Simulation summary

compound  space group  case  functional  atomic volume [Å³/atom]
tetragonal ordered Hf0.5Zr0.5N  No. 129  (001) plane strained biaxially by +2%  PBE  12